DFT results

With HSE, we obtain for interstitial N in 3C-SiC (space group F-43m) (3C polytype, charge +2, spin 1/2, about C2v symmetry, nucleus: Si with 4 C at 1.86 to 1.89 Å, 4.38 Å from the atom with the most spin, mean of 4 alike) (remark: the isotropic part lacks core polarization) a smallest-magnitude principal value of the ²⁹Si hyperfine tensor of -3.91 MHz, an intermediate-magnitude principal value of the ²⁹Si hyperfine tensor of -3.96 MHz and a largest-magnitude principal value of the ²⁹Si hyperfine tensor of -7.08 MHz.

Calculations on Cu interstitial migration in monoclinic Ga$_2$O$_3$ (path: the lowest for long-range travel along one line, charge +2) with r²SCAN (remark: a rival form or path lies close; the supercell may bias an open shell's anisotropy; not checked against measurements) yield a lowest principal value of the elastic dipole difference, saddle point minus orientation-averaged ground state (positive = expansive) of -12.3 eV, a second-largest eigenvalue of the migration dipole tensor P$_{sad}$ − ⟨P$_{gs}$⟩, ground state averaged over its orientations, positive sign for dilation of 3.2 eV and a largest principal value of the saddle-point elastic dipole tensor relative to the orientationally averaged ground-state dipole tensor (positive for lattice expansion) of 4.2 eV.

With PBE0-D3(BJ)//ωB97X-D3(BJ), we obtain for the gas-phase dissociation n-C4F9 → n-C3F7 + CF2 (parent molecule: nonafluorobutyl radical) (remark: not checked against measurements) a 0 K bond dissociation energy of 2.34 eV.

Calculations on the reaction SnHCl$_3$(g) + e⁻ → SnCl$_3$⁺(g) + H(g) + 2e⁻ with r2SCAN-D4//ωB97X-D3(BJ) (remark: not checked against measurements) yield a thermochemical threshold E$_{th}$(0 K) of 11.56 eV.